Crystal  System  Theory  Remark  Mean phonon-defect scattering rate (2 THz) [ns⁻¹]  Mean phonon-defect scattering rate (3 THz) [ns⁻¹]  Mean phonon-defect scattering rate (4 THz) [ns⁻¹]  Mean phonon-defect scattering rate (6 THz) [ns⁻¹]  Mean phonon-defect scattering rate (8 THz) [ns⁻¹]  Mean phonon-defect scattering rate (12 THz) [ns⁻¹]
4H-silicon carbide  N in an interstitial position, 4H, q = -1, without phonon-carrier scattering, n_def = 1×10²⁰ cm⁻³  r2SCAN + T-matrix and Boltzmann transport  this method missed its lab check on dopants that give free carriers; the defect's scattering is probably a little low  0.53  4.1  37  67  110  93